Compound; Symmetry; Case; Method; Remark; ΔE relative to the C2/m ordered structure (42% unlike pairs) [meV atom⁻¹]
orthorhombic InN4Y3; Cmmm; -; MACE-MPA-0+D3(BJ) (machine-learned potential); -; 0.619
Sc3InN4; C2/m; C2/m order with 46% unlike pairs; PW91; doubtful: it includes the strain energy of another functional's geometry; 11.04
Mg3ZnO4; C2/c; -; RPBE; -; 0.042